Calculated properties

Formula  Case  Theory  Remark  Result
Si(100)-(2×1):Cl with one Cl per dimer atom  reaction Cl* + SiH4 → H* + SiH3Cl, 1.18 nm² surface unit cell  ωB97M-V//r2SCAN+rVV10 with a CCSD(T) cluster correction  not checked against measurements; the gaseous product is hardly bound there  reaction energy (from the separated reactants to the adsorbed products) -0.08 eV
Al(CH₃)Cl₂* → AlCl₂* + CH₃* on Mo(111)  -  RPBE//rev-vdW-DF2  this method puts whole depositions too far uphill  reaction energy (each species adsorbed separately) 0.14 eV
reaction CH* → C* + H* on Mo/Si-terminated tetragonal MoSi2(110)  -  rev-vdW-DF2  not checked against measurements  reaction energy (each species adsorbed separately) 0.88 eV
amorphous HfO₂ with 6.7 OH sites per square nanometer on which Ru(dmbd)(CO)₃ has released CO to leave adsorbed Ru(dmbd)(CO)₂  reaction Ru(dmbd)(CO)2* + H2 → Ru(dmbd)(CO)(H2)* + CO, 1.19 nm² surface unit cell  r2SCAN+rVV10  not checked against measurements; one patch of a glass that a learned potential made; the precursor's own reaction is doubtful  reaction energy (from the separated reactants to the adsorbed products) 1.09 eV; reaction energy (from the separated reactants to the separated products) 1.39 eV; desorption energy of the gaseous product 0.30 eV
the reaction AlH(hfac)* → AlH* + hfac* on Rh(111)  hfac: hexafluoroacetylacetonate  r2SCAN+rVV10//rev-vdW-DF2  this method puts whole depositions too far uphill; the slab's lower magnetic state isn't used  reaction energy (each species adsorbed separately) 1.50 eV
reaction Ir(cod)(Cp)* + H* → Ir(cod)* + CpH* on Ir(211)  cod: 1,5-cyclooctadiene  rev-vdW-DF2  this method puts whole depositions too far uphill  reaction energy (each species adsorbed separately) -3.40 eV
Si₃₀C₁₀O₅₅H₃₀ supercell representing OSG (SiCOH) with 1 terminal methyl per 3 Si  reaction Si-CH3 + H2 → Si-H + CH4 of one molecule with one Si-CH3 bond, min. found across such bonds  PBE0-D3(BJ) on r2SCAN+rVV10 geometries  the same calculation in r2SCAN+rVV10 missed its lab check on reaction energies; the glass is a bond-switching model  reaction energy (from the free gas and the empty glass, with the by-product removed to the gas, negative if favourable) -0.17 eV
reaction Si3H8* → SiH3SiH2* + SiH3* on Si-terminated C54-TiSi2(111) precovered with 10.3 Cl per nm²  1.36 nm² surface supercell  rev-vdW-DF2  not checked against measurements; the surface itself rearranges; the layer rearranges into a lower form than its reference; an adsorbed state may be short-lived; it may split as it lands; the layer rearranges into a higher form than its reference, and a lower one may exist; the layer has a lower arrangement that the search missed; may include a further rebuilding of the surface  reaction energy (each species adsorbed separately) 0.20 eV
the reaction Al(acac)I* → AlI* + acac* on Al/Ni-terminated NiAl(110)  acac: acetylacetonate  r2SCAN+rVV10//rev-vdW-DF2  this method puts whole depositions too far uphill  reaction energy (each species adsorbed separately) 1.10 eV
SiO₂ (amorphous, Si-CH₃ coverage 4.1 nm⁻²)  etch step (*O)2Si(CH3)2 + H2O(g) → (*O)2Si(CH3)(OH) + CH4(g) (H2O replacing CH3), fourfold-coordinated Si, initially 1.64/1.65 Å from its O neighbors and 1.84/1.85 Å from its C neighbors, 1.85 Å bond dissociates, 1.45 nm² simulation cell  rev-vdW-DF2//r2SCAN+rVV10  not checked against measurements; may include the release of crowding strain; one patch of a glass that a learned potential made; one site of one small amorphous model  reaction energy (from the separated reactants to the separated products) -1.12 eV; reaction energy (from the separated reactants to the adsorbed products, before desorption) -1.38 eV
loss of the cyclo-C(CHCH₃)CHCHCHCHCH ligand from Ru(cyclo-C(CHCH₃)CHCHCHCHCH)(CH₂CHCHCH₂)* to the Ru(10-11) surface, leaving Ru(CH₂CHCHCH₂)*  -  r2SCAN+rVV10//rev-vdW-DF2  this method puts whole depositions too far uphill; a bond is so stretched that an adsorbate may be little more than its pieces  reaction energy (each species adsorbed separately) -0.37 eV
reaction Ta(N(CH3)2)4N* + H* → Ta(N(CH3)2)3N* + HN(CH3)2* on N-terminated ε-TaN(10-11)  -  RPBE//rev-vdW-DF2  this method puts whole depositions too far uphill  reaction energy (each species adsorbed separately) -1.62 eV